First-principles data

Within harmonic transition-state theory on optB88-vdW//rev-vdW-DF2, the reaction Ru(cod)(CO)3* → Ru(cod)(CO)2* + CO* on Ru(0001) precovered with 1.3 cod per nm² (1.59 nm² cell, cod: 1,5-cyclooctadiene) (remark: the same calculation in rev-vdW-DF2 missed its lab check on clean surfaces' barriers; no saddle, as the path falls straight to the products; may be too fast, as any rise to the separated fragments isn't counted) is found to have a log10 of the probability of reaction per impinging gas molecule at 300 °C, provided the layer does not block it of 0.0.